When intermetallic Nb3W (No. 225) is calculated with r2SCAN meta-GGA, the number of electrons in occupied 4d states per Nb atom is 4.2, the occupied Nb 4d band center relative to the Fermi level is -1.81 eV, the number of electrons in occupied 5d states per W atom is 4.9 and the occupied W 5d band center relative to the Fermi level is -1.88 eV.